First-principles data

compound, symmetry, theory, result
Np₂AsN₂, #164, DFT (r2SCAN), mean Bader charge (Np) 2.02 e; mean Bader charge (As) -1.12 e; mean Bader charge (N) -1.46 e
Ni2IrTe6, P-31m, r²SCAN+rVV10, absorption of a small sphere in water (400 to 700 nm) 17 μm²/μm³; absorption of a small sphere in water (700 to 1350 nm) 5.1 μm²/μm³